DFT results

alpha-As2Se3, substitutional Mg on the As site (Mg_As), on the 4e site with 3 Se neighbours at a mean 2.42 Å
functional: DD-RSH-CAM
nearest-neighbour distance dNN of Mg (neighbour: Se), charge +3: 2.60 angstrom
Δr(Mg) from the lattice site, q = +3: 2.32 angstrom
nearest-neighbour distance dNN of Mg (neighbour: Se), charge +1: 2.56 angstrom
Δr(Mg) from the lattice site, q = +1: 1.44 angstrom
nearest-neighbour distance dNN of Mg (neighbour: Se), charge -1: 2.53 angstrom
Δr(Mg) from the lattice site, q = -1: 0.31 angstrom